Simulation summary

formula  space group  method  remark  energy relative to the Imma structure [meV/atom]
LaAlO3  I4/mcm, no. 140  DFT (r2SCAN)  doubtful: it includes the strain energy of another functional's geometry  -0.02